With RPBE, we obtain for Au_2 on TiN(111) whose next N layer is fully replaced by O (best structure from the search, no reaction with the substrate) (remark: the same calculation in r2SCAN+rVV10 missed its lab check; rests on an intact structure that is metastable against reacting with the surface; an idealized termination) a binding energy per atom against isolated adatoms (positive if bound) of 1.12 eV and an energy to detach one atom as an isolated adatom of 2.25 eV.
Calculations on 2-atom Rh nucleus on a substrate-free MoS2 monolayer with one S vacancy for every 16 top S sites (best structure from the search, no reaction with the substrate) with HSE06+D3(BJ)//r2SCAN+rVV10 (remark: the same calculation in r2SCAN+rVV10 missed its lab check; each separated part has a vacancy of its own) yield a binding energy per atom against isolated adatoms (positive if bound) of -0.84 eV and an energy to detach one atom as an isolated adatom of -1.68 eV.
Calculations on 2-atom Sn cluster on clean Si(100), p(2×2) asymmetric-dimer reconstruction (best structure from the search, no reaction with the substrate) with GGA-PBEsol (remark: the same calculation in r2SCAN+rVV10 missed its lab check; may include a change of the surface itself) yield a binding energy per atom against isolated adatoms (positive if bound) of 0.22 eV and an energy to detach one atom as an isolated adatom of 0.44 eV.